According to r2SCAN+rVV10, defect chalcopyrite ZnGa2Te4 (I-4) has a hydrogenic donor binding energy of 37.3 meV, an orbit radius of a donor electron in the hydrogenic model of 16.6 angstrom and a static dielectric constant for point-charge screening of 11.6. According to HSE, CdGeNa₂S₄ (Pmn2₁, #31) has a mean atomic volume of 25.4 Å^3/atom.